r²SCAN predicts that monoclinic Ca₂(O₂)F₂(11-1) (C2/m, No. 12) (F termination above O) has an occupied surface-state level above the bulk VBM of 0.32 eV and a mean in-plane tensile surface stress of 1.7 N/m.
r²SCAN predicts that the (001) surface of La2Ti4O11 (C2/c) (ending in 2 O over LaTiO) has an occupied surface-state level above the bulk VBM of 0.23 eV and a mean in-plane tensile surface stress of 2.2 N/m.
r2SCAN+U+rVV10 predicts that monoclinic cesium titanium bromide CsTiBr₃(20-1) (C2/m, No. 12) (a half-occupied layer of Br termination above Ti and, on the other side, a half-occupied layer of Br termination above CsBr) has an occupied surface-state level above the bulk VBM of 0.17 eV and an average tensile surface stress (τ_11 + τ_22)/2 of 0.2 N/m.
r²SCAN gives the (20-1) surface of InCrO4F (C2/m) (ending in O over F) an occupied surface-state level above the bulk VBM of 0.16 eV and a mean in-plane tensile surface stress of 0.1 N/m.
r²SCAN gives orthorhombic strontium bismuth tantalum oxide SrBi₂Ta₂O₉(100) (Aea2, No. 41) (a half-occupied layer of O termination above SrBi₂Ta₂O₃) an occupied surface-state level above the bulk VBM of 0.21 eV and a mean in-plane tensile surface stress of 0.0 N/m.
r²SCAN predicts that the (010) face of zuktamrurite (FeP₂) (P termination above Fe) has an occupied surface-state level above the bulk VBM of 0.49 eV and a mean in-plane tensile surface stress of 1.4 N/m.
r2SCAN+U predicts that monoclinic strontium chromium fluoride SrCrF₆(11-1) (C2/m, No. 12) (2 F termination above SrCrF₂) has an occupied surface-state level above the bulk VBM of 0.15 eV and a mean in-plane tensile surface stress of 1.3 N/m.
r2SCAN+rVV10 gives orthorhombic barium tin sulfide BaSn₂S₅(011) (Pccn, No. 56) (S termination above S and S) an occupied surface-state level above the bulk VBM of 0.60 eV and a mean in-plane tensile surface stress of 0.6 N/m.
r²SCAN predicts that monoclinic DyMoO₄Cl(100) (C2/m, No. 12) (O termination above Cl and Mo) (remark: 4f levels left out) has an occupied surface-state level above the bulk VBM of 0.67 eV and a mean in-plane tensile surface stress of 1.2 N/m.
r²SCAN predicts that monoclinic La₂Ti₂SiO₉(010) (C2/m, No. 12) (Ti (out of TiO₄) termination above 4 O (out of TiO₄) and O) has an occupied surface-state level above the bulk VBM of 0.59 eV and a mean in-plane tensile surface stress of -0.4 N/m.
r²SCAN gives the (111) surface of PbGe(PO4)2 (C2/c) (ending in 2 O over Pb) an occupied surface-state level above the bulk VBM of 1.06 eV, an unoccupied surface-state depth (E_c − E_ss) of 0.19 eV and a mean in-plane tensile surface stress of 0.4 N/m.
r²SCAN gives rhombohedral yttrium iridium oxide Y₆IrO₁₂(11-20) (R-3, No. 148) (Y termination above O) an occupied surface-state level above the bulk VBM of 0.26 eV and a mean in-plane tensile surface stress of 0.9 N/m.
r²SCAN predicts that the (10-10) face of hibonite (CaAl₁₂O₁₉) (Ca (out of CaAl₆O₂) termination above O, a half-occupied layer of O, Al₆O₂ (out of CaAl₆O₂) and 2 O) has an occupied surface-state level above the bulk VBM of 0.72 eV, an unoccupied surface-state depth (E_c − E_ss) of 1.01 eV and a mean in-plane tensile surface stress of 2.7 N/m.
r²SCAN predicts that cubic Sr(NO₃)₂(111) (Pa-3, No. 205) (3 O termination above 3 O and 3 N) has an occupied surface-state level above the bulk VBM of 0.85 eV and a mean in-plane tensile surface stress of 0.2 N/m.
r2SCAN+U gives trigonal barium strontium iron oxide BaSrFe₄O₈(0001) (P-31m, No. 162) (a half-occupied layer of BaO₂ termination above 2 Fe) an occupied surface-state level above the bulk VBM of 0.69 eV, an unoccupied surface-state depth (E_c − E_ss) of 1.75 eV and a mean in-plane tensile surface stress of 0.8 N/m.
r²SCAN predicts that orthorhombic calcium fluoride CaF₂(011) (Pnma, No. 62) (F termination above F and Ca) has an occupied surface-state level above the bulk VBM of 0.41 eV, an unoccupied surface-state depth (E_c − E_ss) of 0.85 eV and a mean in-plane tensile surface stress of -0.2 N/m.